polar orthorhombic (Pca21) HfO2 with N on 3.12% of the anion sites and H on 3.12% of the anion sites, stress-free, Hf32O60N2H2 cell, uniform polarization reversal with oxygen crossing the cation planes, through Pbcm
functional: PBEsol
remark: not checked against measurements
polarisation switching barrier: 161.0 meV per formula unit
reaction energy of polarization switching, E_final − E_initial, without dopant rearrangement: 13.8 meV per formula unit
spontaneous polarisation along c, taken as half the switched charge: 66.2 μC/cm²

Mg/W co-substituted Pca2₁ Hf₀.₅Zr₀.₅O₂ (Mg on 3.12% of cation sites, W on 3.12% of cation sites), σ = 0, Hf₁₅Zr₁₅MgWO₆₄ SQS (one configuration), homogeneous P reversal through Pbcm, O anions traversing the metal planes
functional: LDA
remark: not checked against measurements
polarisation switching barrier: 145.6 meV per formula unit
reaction energy of polarization switching, E_final − E_initial, without dopant rearrangement: 0.0 meV per formula unit
spontaneous polarisation along c, taken as half the switched charge: 67.7 μC/cm²

Li-substituted wurtzite Zn₀.₆₇Mg₀.₃₃O, 8.33% on cation sites, with 4.17% of O sites vacant to compensate, zero stress, single Zn₂₈Mg₁₆Li₄O₄₆ SQS, homogeneous polarization switching via the nonpolar h-BN-like phase
functional: LDA
remark: not checked against measurements
polarisation switching barrier: 40.5 meV per formula unit
reaction energy of polarization switching, E_final − E_initial, without dopant rearrangement: 11.3 meV per formula unit
spontaneous polarisation along c, taken as half the switched charge: 76.0 μC/cm²

Pca2₁ Hf₀.₅Zr₀.₅O₂ with 6.25% Ho on cation sites, compensated by vacancies on 1.56% of O sites, σ = 0, Hf₁₅Zr₁₅Ho₂O₆₃ SQS (one configuration), homogeneous P reversal through Pbcm, O anions traversing the metal planes
functional: LDA
remark: not checked against measurements
polarisation switching barrier: 145.9 meV per formula unit
reaction energy of polarization switching, E_final − E_initial, without dopant rearrangement: 3.1 meV per formula unit
spontaneous polarisation along c, taken as half the switched charge: 66.3 μC/cm²

Pca2₁ HfO₂ with 6.25% Y on cation sites, compensated by vacancies on 1.56% of O sites, (111) film, -3% biaxial strain, one Hf₃₀Y₂O₆₃ SQS, lowest-barrier unconstrained switching path found, 32 f.u.
functional: r2SCAN
remark: not checked against measurements; the path passes a structure below both polar states; the saddle is unconfirmed
polarisation switching barrier: 25.9 meV per formula unit

wurtzite AlN alloyed with In and La at 8.33% and 8.33% of the cation sites, respectively, zero stress, one Al₄₀In₄La₄N₄₈ SQS supercell, best unconstrained minimum-energy path found for switching 48 f.u.
functional: r2SCAN+rVV10
remark: not checked against measurements
polarisation switching barrier: 69.6 meV per formula unit

wurtzite AlN alloyed with Be and Ge at 12.5% and 12.5% of the cation sites, respectively, zero stress, one Al₃₆Be₆Ge₆N₄₈ SQS supercell, best unconstrained minimum-energy path found for switching 48 f.u.
functional: PBEsol
remark: not checked against measurements
polarisation switching barrier: 80.1 meV per formula unit

wurtzite AlN with Mg on 8.33% of the cation sites and Ti on 8.33% of the cation sites, (0001) film at -2% biaxial strain, one quasi-random Al40Mg4Ti4N48 cell, uniform polarization reversal through the layered hexagonal structure
functional: PBEsol
remark: not checked against measurements
polarisation switching barrier: 438.1 meV per formula unit
reaction energy of polarization switching, E_final − E_initial, without dopant rearrangement: 5.5 meV per formula unit
spontaneous polarisation along c, taken as half the switched charge: 138.5 μC/cm²

wurtzite GaN alloyed with Sr and Ge at 4.17% and 4.17% of the cation sites, respectively, zero stress, one Ga₄₄Sr₂Ge₂N₄₈ SQS supercell, best unconstrained minimum-energy path found for switching 48 f.u.
functional: HSE06 on r2SCAN+rVV10 geometries
remark: not checked against measurements
polarisation switching barrier: 99.9 meV per formula unit

polar orthorhombic (Pca21) Hf0.5Zr0.5O2, (101) film at 0% biaxial strain, one quasi-random Hf16Zr16O64 cell, lowest unconstrained path found for polarization reversal in 32 formula units
functional: r2SCAN+rVV10
remark: not checked against measurements
polarisation switching barrier: 57.3 meV per formula unit